First-principles data

r2SCAN0 run on ZrSiO4 (space group I41/amd), C substituting for Si, 12.5% C finished: calculated widest gap near the Fermi level = 7.341 eV, calculated gap between filled and empty levels = 7.341 eV [experiment: undoped ZrSiO4 (body-centred tetragonal, I41/amd): band gap 6.5 eV (approximate)]